tetragonal Sr<sub>4</sub>As<sub>2</sub>N [I4/mmm] / r²SCAN (remark: doubtful) / resistivity from phonons at 300 K (in the basal plane) 46.60 μΩ cm / resistivity from phonons at 300 K (along c) 96.96 μΩ cm / electron-phonon coupling constant λ 0.238 / electrons' mean free path at 300 K 7.497 nm